Computed values

We ran HSE06 ΔSCF on r2SCAN+rVV10 geometries on a C atom (bonded to 2 H, C and Al; one of 3 alike) of intact adsorbed AlEt3 on (0001)-oriented β-Si$_3$N$_4$ with surface concentrations of 6.0 × 10¹⁴ NH$_2$/cm² and 6.0 × 10¹⁴ NH/cm² (coverage 0.67 per nm²) (remark: not checked against measurements) and found that its core-level shift (CLS) of C 1s relative to carbon bonded to 2 H, one C and one Al in the free AlEt3 molecule is -2.40 eV.

When a C atom (bonded to 3 H and N; C-N 1.47 Å; one of 6 alike) of intact adsorbed Ti(NMe2)4 on clean NiAl(110) slab (coverage 1.08 per nm²) is calculated with r2SCAN ΔSCF on r2SCAN+rVV10 geometries (remark: not checked against measurements), the C 1s core-level shift (CLS) from C bonded to 3 H and one N in an isolated TDMAT molecule, referred to the vacuum level by adding the adsorbate-free slab's work function is -0.65 eV, the initial-state part of the C 1s shift (relative to C bonded to 3 H and N in gaseous Ti(NMe2)4, after adding the adsorbate-free surface's work function) is 1.33 eV and the final-state (screening) part of the C 1s shift (relative to C bonded to 3 H and N in gaseous Ti(NMe2)4, after adding the adsorbate-free surface's work function) is -1.98 eV.

When a C atom (in a molecule with no bond to the surface; bonded to 3 H and N; one of 6 alike) of intact adsorbed ZrCp(NMe2)3 on a-SiO$_2$ with OH coverage of 4.1 nm⁻² (coverage 0.69 per nm²) is calculated with HSE06 ΔSCF on r2SCAN+rVV10 geometries (remark: not checked against measurements; one small patch, and a learned potential made the glass; the surface is metastable, as it has a lower form; at best metastable, as a reacted form is lower), the C 1s core-level shift relative to C bonded to 3 H and N in gas-phase ZrCp(NMe2)3 is 0.55 eV.

We ran PBEsol ΔSCF on r2SCAN+rVV10 geometries on a C atom (in C2H5Zn; bonded to 2 H, C and Zn) of reacted ZnEt2 (split into C2H5Zn (on O) and C2H5 (on In)) on clean surface of InGaZnO$_4$ in the amorphous phase (coverage 0.86 per nm²) (remark: not checked against measurements; one small patch, and a learned potential made the glass; other products may be lower) and found that its core-level C 1s binding-energy shift (relative to C bonded to 2 H, C and Zn in gaseous ZnEt2) is -0.67 eV.